First-principles data

bare copper(111), bis(ethylcyclopentadienyl)ruthenium adsorbed on a full inhibitor layer of octylphosphonic acid (bound by OctPO3H2 → PC8H18O3* + ½ H2; 5.4 per nm²), less one molecule per cell,, 1.48 nm² cell, gas at 10 Pa by transition-state theory on r²SCAN+rVV10 (remark: not checked against measurements; the reference layer relaxed to a lower form; with estimated vibrations) → log10 of the equilibrium fractional coverage by the intact molecule at 250 °C, ignoring reactions -10.3
OH-terminated amorphous SiO2 (4.1 OH nm⁻²), H2O adsorbed on a full inhibitor layer of butyltrihydroxysilane (bound by Si(nBu)(OH)3 + H* → SiC4H11O2* + H2O; 2.8 per nm²), 1.45 nm² cell, gas at 10 Pa by transition-state theory on r²SCAN+rVV10 (remark: this method missed its lab check on layers' densities and losses; one patch of a glass that a learned potential made; the slab has a lower form) → log10 of the equilibrium fractional coverage by the intact molecule at 250 °C, ignoring reactions -4.4
amorphous Al2O3 with 7.2 OH per nm², reaction O-H* + WCl5 → O-WCl4* + HCl at a full inhibitor layer of acetylacetone (enol) (bound by Hacac + OH* → C5H7O2* + H2O; 3.6 per nm²), less one molecule per cell,, 1.11 nm² cell, gas at 10 Pa by transition-state theory on r²SCAN+rVV10 (remark: not checked against measurements; a product has no bond to the surface, and might desorb; a surface atom is drawn up, over an unknown barrier; from a constrained structure, not a true saddle; one patch of a glass that a learned potential made; the slab has a lower form; the top may be a constrained point on the way into the layer; with estimated vibrations) → log10 of net reaction events per site per second at 250 °C, disregarding competing reactions 4.0, log10 of net reaction events per site per second at 400 °C, disregarding competing reactions 3.6, log10 of net reaction events per site per second at 550 °C, disregarding competing reactions 2.9
bare TiN(100), reaction [C4H9S]* + Si2Cl6 → Cl* + [C4H9S]Si(SiCl3)Cl2 at a full inhibitor layer of butanethiol (bound by BuSH → C4H9S* + ½ H2; 5.6 per nm²), less one molecule per cell,, 1.78 nm² cell by r²SCAN+rVV10 (remark: not checked against measurements; other bonds change too; the reference layer relaxed to a lower form) → reaction energy before product desorption, relative to the separated reactants 0.14 eV, ΔE_rxn (separated reactants → separated products) 0.78 eV